Computed values

InGaZnO$_4$ in a low-density amorphous state at 4.75 g/cm³, O atom (bonded to 2 In and 1 Ga; 3.69 Å from the defect) at interstitial H (charge +1; as a hydroxyl; nearest metals In at 2.6 Å, In at 2.6 Å, Zn at 3.7 Å, Zn at 3.7 Å and Zn at 3.8 Å); r²SCAN (remark: such values missed their lab check; a learned potential made the glass); ¹⁷O QCC (C_Q): 5.98 MHz; quadrupolar asymmetry parameter η$_Q$: 0.62